Calculated properties

Q: What does DFT-r2SCAN give for tetragonal Rh2MoZr3 (P4/mmm)?
A: The position of the reflectivity dip is 390 nm and the dip reflectivity R_dip is 46 %.

Q: What does DFT-r2SCAN give for orthorhombic AlZn2Mg (Cmcm)?
A: The position of the reflectivity dip is 740 nm and the dip reflectivity R_dip is 69 %.